DFT results

| formula | space group | method | V/N [Å3/atom] |
|---|---|---|---|
| NaLi2PH2 | Pmc21 | r2SCAN+rVV10 | 12.8 |
| LiTiIn2 | Cmmm | r2SCAN | 19.2 |
| NaY4Se5 | R-3m | r2SCAN+rVV10 | 24.1 |
| MoB2O6 | Cm | r2SCAN+rVV10 | 14.8 |